According to DFT-r2SCAN, TiNbCu2Sn4 [P4mm] has a product of resistivity and electron mean free path along the least favourable axis of 62.0 ×10⁻¹⁶ Ω m².